DFT results

compound	symmetry	method	result
Sc2C	R-3m	DFT-LDA	volume 17 Å³/atom
Al5N2Sb3	Imm2	r²SCAN	volume 20 Å³/atom
CaLaZnCu	P3m1	vdW-DF-C09	formation energy 0.0 eV/atom
PtCo3	Pm-3m	DFT-LDA	magnetic moment 1.3 μB/atom